harmonic transition-state theory on r2SCAN+rVV10//rev-vdW-DF2 run on surface reaction H2O2* → OOH* + H* on the (111) face of rhodium at an initial methylcyclopentadienyl (MeCp) coverage of 1.9 nm⁻², 1.57 nm² cell (remark: the same calculation in rev-vdW-DF2 missed its lab check on clean surfaces' barriers; an adsorbed state may be short-lived; the slab's lower magnetic state isn't used) finished: log10 of the backward rate constant in s⁻¹ (300 °C, per site at unit coverages) = 5.0